According to r2SCAN with a full core hole, an O atom (neighbours Ga at 1.85 Å (which has 4 O), Zn at 1.97 Å (3 O), Zn at 2.06 Å (3 O), Zn at 2.09 Å (5 O); 2.75 Å from the defect) at an O vacancy (charge 0; the missing O was bonded to 1 Ga and 2 Zn; nearest metals Ga at 1.5 Å, Zn at 1.6 Å, Zn at 2.0 Å, Ga at 3.1 Å and Zn at 3.6 Å) in amorphous Ga-Zn mixed oxide with a molar Ga-to-Zn ratio of 1:2 (spectral broadening 1 eV, measured ZnO peak used as the energy calibration standard) (remark: not checked against measurements; a learned potential made the glass) has a peak cross-section of the O K-edge absorption (1st of 2 peaks) of 0.96 Mb and a peak cross-section of the O K-edge absorption (2nd of 2 peaks) of 0.57 Mb.
At the DD-r2SCAN level, the carbon–yttrium complex (C$_\text{O}$–Y$_\text{Al}$) in alpha-Al$_{2}$O$_{3}$ (lowest-energy structure taken separately for each charge) (remark: the supercell may bias an open shell's anisotropy; not checked against measurements) shows a lowest principal value of the elastic dipole (positive if it expands the crystal) (charge -1, Fermi level at the valence band top) of 21.4 eV, a middle principal value of the elastic dipole (positive if it expands the crystal) (charge -1, Fermi level at the valence band top) of 40.0 eV and a highest principal value of the elastic dipole (positive if it expands the crystal) (charge -1, Fermi level at the valence band top) of 43.5 eV.
According to LAK on r2SCAN geometries, an O atom (bonded to 1 In and 3 Zn at 1.98 to 2.17 Å) in amorphous In-Zn mixed oxide with a molar In-to-Zn ratio of 1:5 (quenched structure 3, no defects) (remark: such values missed their lab check; a learned potential made the glass) has a quadrupole coupling C_Q of ¹⁷O of 1.27 MHz.
At the LAK on r2SCAN geometries level, an O atom (bonded to 2 Ga and 1 Zn; 3.36 Å from the defect) at an O vacancy holding two H (charge +2; as one H on metal and a hydroxyl; the missing O was bonded to 2 Ga and 1 Zn; nearest metals Ga at 1.8 Å, Ga at 2.1 Å, Zn at 2.5 Å, Ga at 2.9 Å and Ga at 3.1 Å) in amorphous Ga-Zn mixed oxide with a molar Ga-to-Zn ratio of 5:1 (remark: such values missed their lab check; a learned potential made the glass) shows a quadrupole coupling C_Q of ¹⁷O of 5.48 MHz.